Calculated properties

crystal & symmetry & system & method & remark & result \\
\hline
H$_{3}$PO$_{4}$-mediated Si–O bond scission in the SiO$_{2}$ model cluster SiF$_{3}$-OSiH$_{3}$ in water & - & 1 extra explicit H2O, etchant concentration 1 mol/L, stepwise via adduct & LC-ωPBE-D3(BJ)/SMD//B3LYP-D4 & this method missed its lab check; in ωB97M-V/SMD it lies below a neighboring minimum, so is no barrier from that side & G(TS1) − G(separated reactants) for Si–O formation at 25 °C 24.6 kJ mol⁻¹; ΔG‡ for H transfer via TS3 measured from the separated reactants at 25 °C 26.7 kJ mol⁻¹ \\
the gas-phase reaction WCl5 + SiH3OH → W(OSiH3)Cl4 + HCl & - & second reactant: a molecular model of a lone silanol, in its smallest model; surface modeled: silica & ωB97M-V//ωB97X-D3(BJ) & not checked against measurements; strong spin-orbit coupling is left out & enthalpy of reaction at 298 K -47.7 kJ mol⁻¹; ΔG of reaction at 100 °C and 1 bar -42.1 kJ mol⁻¹; ΔG of reaction at 200 °C and 1 bar -40.4 kJ mol⁻¹; ΔG of reaction at 300 °C and 1 bar -38.7 kJ mol⁻¹; ΔG of reaction at 400 °C and 1 bar -37.1 kJ mol⁻¹ \\
4H-SiC & P6$_{3}$mc & complex formed by substitutional gallium on the silicon site and substitutional vanadium on the silicon site, Si_h–Si_k site pair, M(q = 0) = 0 μ_B, M(q = -1) = 1 μ_B & HISS & such barriers missed their lab check, and real ones can be far lower & classical thermal barrier for electron capture from the 1D configuration-coordinate model, starting charge state 0 1.98 eV; non-radiative electron-capture barrier by Marcus theory, starting from charge state 0 1.99 eV; classical barrier for hole capture at charge state -1 (configuration-coordinate diagram) 0.89 eV; ΔE$_{b}$ for h⁺ capture (Marcus), initial charge state -1 0.77 eV \\
amorphous TiSi$_{2}$O$_{6}$ with one added Ni atom & - & averaged over the lowest-energy site in each cell & DD-PBE0 on r2SCAN geometries & not checked against measurements; a learned potential made the glass & (+2/+1) defect level above the top of the valence band 4.25 eV \\
HfS$_{2}$/CuBiP$_{2}$S$_{6}$ heterostructure (monolayer on polar monolayer) & - & √3×√3/1×1 supercell, twist angle 30°, polar layer strained to match, its polarization pointing away from HfS$_{2}$, which is on its Cu-free side & rev-vdW-DF2 & not checked against measurements & absolute VBM position (referenced to the vacuum above) -6.411 eV; conduction band edge E$_{c}$ relative to the vacuum level on the upper side -5.340 eV \\
clean m-HfO$_{2}$($\bar{1}$11) & - & Ta atom (in C8H24N4Ta; bonded to 4 N, and to 2 O of the surface) of the adsorbed product of the step Ta(NMe2)5 → Ta(NMe2)4* + NMe2*, areal coverage of 0.76 per square nanometer & r2SCAN on r2SCAN+rVV10 geometries & the product may have lower forms & Bader charge on Ta in the ground state 2.70 e \\
Au & Fm-3m & in shear on (111) along [1-10], other stresses relaxed & DFT (r2SCAN) & this method missed its lab check; so low a stress is rough, and there may be a later peak & ideal shear strength (ISS) taken as the first peak in true stress 0.64 GPa; normalized ideal shear strength τ$_{max}$/G 0.052 \\
(2×1)-reconstructed Ge(100) surface with each dimer capped by one SH and one H and all SH on the same side of the row & - & band of the antisymmetric N-C stretch of CH3 bonded to N (3 modes per cell) at the reacting site after the step S-H* + Hf(NMe2)4 → S-Hf(NMe2)3* + HNMe2, computational cell 1.3 nm² in area & r2SCAN+rVV10 & the product may have lower forms & lowest harmonic normal-mode frequency within the band 1177 cm⁻¹; maximum harmonic wavenumber among the band's modes 1182 cm⁻¹ \\
amorphous La$_{2}$Si$_{2}$O$_{7}$ with one added Rh atom & - & q = +2 e, Fermi level in mid-gap, arithmetic mean over the global-minimum sites of the cells & PBEsol on r2SCAN geometries & not checked against measurements; a learned potential made the glass; the glass settled further in some cells & incorporation energy with respect to bulk Rh 2.82 eV; dissolution energy with respect to a free Rh atom -3.85 eV \\
HCOOH* → CHOH* + O* on Rh(111) precovered with 9.9 F/nm² & - & slab area 1.01 × 10⁻¹⁴ cm² per cell & r2SCAN+rVV10//rev-vdW-DF2 & not checked against measurements; the slab's lower magnetic state isn't used & reaction energy at infinite separation of the adsorbed species 0.77 eV \\
the gas-phase dissociative ionization e⁻ + Mg(EtCp)(OH) → Mg(EtCp)⁺ + OH + 2 e⁻ & - & - & PBE0-D3(BJ)//ωB97X-D3(BJ) & not checked against measurements & thermodynamic threshold energy at 0 K 10.88 eV \\
monoclinic YAl$_{3}$N$_{4}$ & Cm & substitutional vanadium on the yttrium site, atomically ordered alloy & DD-RSH-CAM & this method missed its lab check & maximum stable charge state 2 e; minimum stable charge q$_{min}$ 0.00 e \\
V_Si near the fully strained Si$_{0.5}$Ge$_{0.5}$/Si(001) heterointerface & - & 2.0 Å into the Si from interface 1, Si coordination 4 & hybrid DFT (HSE06) & one site in one model; one charge is only metastable; a nearby site is lower; a lower state of another sort isn't counted; this method missed its lab check & thermodynamic charge transition level ε(+2/+1) referenced to the Si$_{0.5}$Ge$_{0.5}$ valence band maximum -0.41 eV; (+2/+1) charge transition level below the CBM of Si$_{0.5}$Ge$_{0.5}$ 1.14 eV; distance of the (+2/+1) trap level below E$_{C}$ of Si 1.02 eV; thermodynamic charge transition level ε(+2/0) referenced to the Si$_{0.5}$Ge$_{0.5}$ valence band maximum -0.42 eV; (+2/0) charge transition level below the CBM of Si$_{0.5}$Ge$_{0.5}$ 1.15 eV \\
HfZrO$_{4}$ & P$\bar{1}$ & point defect Ce$_{Zr}$, atomically ordered alloy & DD-RSH-CAM & not checked against measurements & PL FWHM (300 K, hole capture, initial charge -1) 0.75 eV \\
pristine Pt(111) & - & C atom (bonded to O and 2 C, and to Pt of the surface; C-O 1.36 Å, C-C 1.49 to 1.53 Å, C-surface Pt 2.11 Å) of intact adsorbed hexafluoroacetylacetone (enol), areal coverage of 0.94 per square nanometer & RPBE ΔSCF on r2SCAN+rVV10 geometries & its lab check passed, but had no case like this & E$_{B}$(C 1s) (E$_{F}$ = 0, calibrated to one experimental line) 285.52 eV \\
O vacancy near the interface of a SiO$_{2}$ layer on the polar faces of GaN & - & 3.0 Å into the amorphous SiO2 from interface 1, the Ga face, (0001), of GaN against SiO2, total charge 0, reaction: among the atoms of Si-Si + a free H atom, a step that breaks Ga-O and forms Si-H & DFT (r2SCAN) & one path at one site in one model; a more direct path may be much lower; a doubtful saddle; no saddle lies above both ends; not checked against measurements & activation energy of the reverse reaction 0.63 eV \\
the gas-phase ion-pair formation e⁻ + PdH(hfac) → Pd(hfac)⁺ + H⁻ + e⁻ & - & hfac: hexafluoroacetylacetonato & r2SCAN-D4//ωB97X-D3(BJ) & not checked against measurements & thermodynamic threshold energy at 0 K 10.01 eV \\
pristine Ta(110) & - & N atom (in C6H18N3Si; bonded to 2 C and Si) of reacted SiH(NMe2)3 (split into C6H18N3Si (on Ta) and H (on Ta)), areal coverage of 0.81 per square nanometer & PBEsol ΔSCF on r2SCAN+rVV10 geometries & not checked against measurements; other products may be lower & ΔBE(N 1s) vs. N bonded to 2 C and Si in SiH(NMe2)3(g) (adsorbate-free surface work function added) -0.39 eV \\
the reaction Co(tmeda)Cl2* → CoCl2* + tmeda* on Co/Si-terminated CoSi(100) precovered with 20.5 Co per nm² & - & 1.56 nm² cell, tmeda: tetramethylethylenediamine & harmonic transition-state theory on rev-vdW-DF2 & this method missed its lab check on clean surfaces' barriers; an adsorbed state may be short-lived; it may split as it lands; only an estimate, as no saddle converged; may be too fast, as any rise to the separated fragments isn't counted & log10(k$_{f}$/s⁻¹) at 200 °C 12.7; log10(k$_{f}$/s⁻¹) at 300 °C 12.9; log10(k$_{f}$/s⁻¹) at 400 °C 13.1 \\
beta-Si3N4 & P63/m & Rh on Si's site, charge 0, spin 1/2, about Cs symmetry & PBEsol on HSE06 geometries & - & total net spin on nitrogen atoms 0.43 electrons; total net spin on rhodium atoms 0.51 electrons; total net spin on silicon atoms 0.06 electrons \\
Si(111) with an overlayer of SiO$_{2}$ & - & O vacancy (charge 0; 1.0 Å into the amorphous SiO2 from the interface; nearest its centre are Si at 1.2 Å, Si at 1.4 Å and O at 2.2 Å) in a stack & PBEsol on HSE06 geometries & atoms' shifts narrowly missed their lab check; one small model of the interface & initial-state Si 2p BE with the defect minus that without it, for one atom 3.4 Å from the defect center 0.11 eV; initial-state O 1s BE with the defect minus that without it, for one atom 3.5 Å from the defect center 0.03 eV; initial-state Si 2p BE with the defect minus that without it, for one atom 3.5 Å from the defect center 0.10 eV; initial-state O 1s BE with the defect minus that without it, for one atom 3.7 Å from the defect center 0.00 eV; initial-state O 1s BE with the defect minus that without it, for one atom 3.8 Å from the defect center -0.05 eV; defect-induced initial-state O 1s binding-energy shift averaged over 2 atoms 3.9 Å from the defect center -0.03 eV \\
amorphous Sc$_{2}$O$_{3}$ with one added Rh atom & - & q = +2 e, Fermi level in mid-gap, arithmetic mean over the global-minimum sites of the cells & DD-PBE0 on r2SCAN geometries & not checked against measurements; a learned potential made the glass & dissolution energy with respect to a free Rh atom -2.71 eV \\
gas-phase reaction TaCl$_{5}$ + CH$_{3}$SH → Ta(CH$_{3}$S)Cl$_{4}$ + HCl & - & - & ωB97X-D3(BJ) & - & ΔS of reaction at 1 bar and 298 K -14.0 J/(mol K); ΔZPE_rxn -2.7 kJ mol⁻¹ \\
Si(111) whose top-layer Si atoms each carry one H & - & etch step (*Si)SiF3 + F(g) → *Si• + SiF4(g) (F• breaking the last Si-Si back bond), periodic surface cell, 1.15 nm² in area & RPBE//r2SCAN+rVV10 & not checked against measurements & overall reaction energy, separated reactants to separated products -3.88 eV \\
OCCH$_{2}$CC(O)O* → CCH$_{2}$CC(O)O* + O* on Ir(100) & - & - & rev-vdW-DF2 & not checked against measurements & reaction energy at infinite separation of the adsorbed species -0.08 eV \\
Al replacing Ga near the interface between pseudomorphic Al$_{0.25}$Ga$_{0.75}$N and the GaN(0001) substrate & - & depth 4.2 Å in GaN, interface 2 = N-polar (000$\bar{1}$) GaN meeting Al$_{0.25}$Ga$_{0.75}$N, 4 N nearest neighbours & hybrid DFT (HSE06) & one site in one model & total spin magnetisation in charge state 0 0.00 μB; closest-neighbor bond length of the Al atom, to N, charge state 0 1.894 Å; IAO charge of the Al atom, charge state 0 1.08 e \\
GaF3(01-12) at its fivefold site & - & ligand transfer F* + HBr → Br* + HF, which hands Br to a top Ga atom (originally bonded to 5 F), 2.01 nm² cell & HSE06-D3(BJ)//r2SCAN+rVV10 & r2SCAN+rVV10 missed its lab check on barriers; a higher saddle may lie on the way; a lower path may exist; the saddle covers only a later part of the step; the saddle covers only part of the step & reverse activation barrier relative to the adsorbed products 1.23 eV \\
α-AlF$_{3}$(01$\bar{1}$2) with one extra AlF$_{3}$ formula unit & - & ligand transfer F* + AlCl(CH3)2 → Cl* + AlF(CH3)2, which hands Cl to the added Al atom (originally bonded to 5 F; already with 1 Cl in place of as many F), periodic surface cell, 1.92 nm² in area & HSE06-D3(BJ)//r2SCAN+rVV10 & r2SCAN+rVV10 missed its lab check on barriers; a higher saddle may lie on the way; a lower path may exist; the saddle covers only part of the step & intrinsic activation energy (relative to the adsorbed reactant) 2.68 eV; E$_{TS}$ − E$_{separated}$ reactants 0.53 eV; reverse activation barrier relative to the adsorbed products 2.95 eV; overall activation energy with desorption included, taken as the largest climb from any state to a later one 2.68 eV \\
bixbyite In$_{2}$O$_{3}$ & Ia$\bar{3}$ & (Al$_{In}$–Mo$_{In}$) defect complex, charge +1, spin 1, on the In site with 6 O at a mean 2.18 Å and the In site with 6 O at a mean 2.19 Å, about C1 symmetry, nucleus: In with 6 O at 2.16 to 2.28 Å, 3.38 Å from the atom with the most spin & DD-PBE0 on HSE06 geometries & the isotropic part lacks core polarization & A$_{iso}$(¹¹⁵In) 118 MHz; b(¹¹⁵In) (A∥ = a + 2b) 1.78 MHz \\
indium gallium oxide (amorphous, 1 In per 5 Ga) & - & hydroxyl's O at interstitial H (charge +1) & r2SCAN with half a core hole & such values missed their lab check; a learned potential made the glass; some sites include a lasting rearrangement of the glass & shift in the centre of gravity of the O K-edge absorption with respect to the same atom in the absence of the defect, mean across 32 sites 1.32 eV; change in centroid energy of an atom's O K-edge absorption on introducing the defect, lowest of 32 sites 0.88 eV; O K-edge absorption centroid shift relative to the same atom without the defect, maximum over 32 sites 1.83 eV; spread (1 s.d.) of the shift in the centre of gravity of the O K-edge absorption among 32 sites 0.23 eV; per-atom defect-induced shift of the O K-edge centroid, averaged over the 14 O sites coordinated by 2 Ga 1.39 eV; site-averaged oxygen K-edge X-ray absorption centroid shift (5 sites bonded to 2 indium and 1 gallium atoms, each referenced to the same atom without the defect) 1.31 eV \\
α-In$_{2}$Se$_{3}$-type In$_{2}$S$_{3}$ bilayer with AbBcA BaCcB stacking and the fourfold-coordinated cations of both layers away from the interface & - & biaxial strain of +4%, stacking sequence read from the bottom up, capital letters denote anions & rev-vdW-DF2 & not checked against measurements & interlayer distance between facing atomic planes 2.784 Å; change in electrostatic potential from the bottom vacuum to the top vacuum -8.3 mV; rigid-layer shear mode frequency 17.7 cm⁻¹; interlayer breathing frequency ω$_{LB}$ in the rigid-layer model 26.9 cm⁻¹; site-averaged interlayer electrostatic potential difference φ$_{upper}$ − φ$_{lower}$ -7.1 mV \\
amorphous In-Ga oxide (In:Ga = 3:1) & - & O atom (bonded to 3 In and 1 Ga at 1.94 to 2.22 Å), defect-free, quenched sample 5 & r2SCAN with semicore states & such values missed their lab check; a learned potential made the glass & oxygen-17 quadrupolar coupling C_Q -1.53 MHz \\